Computed values

G0W0 from r2SCAN run on α-MoNa2O4 finished: least direct gap by G0W0 from r2SCAN = 7.51 eV, excess of the least direct gap over the band gap by G0W0 from r2SCAN = 0.04 eV [measured: optical gap = 4.57 eV (absorption edge from [F(R)hv]^2 plot, UV-Vis diffuse reflectance)]
VASP (PBEsol) run on 3C-SiC, doped with 10^16.2 cm⁻³ In, grown at 2200 °C with anion share 0.9 and 10^−4 bar of hydrogen, annealed at 1250 °C (remark: hydrogen from H2 or its compound with the anion, whichever gives it the lower chemical potential) finished: log10 of the holes per cm³ = 15.63, acceptor level = 0.185 eV, log10 of the solubility per cm³ = 15.40, supersaturation = 0.394 eV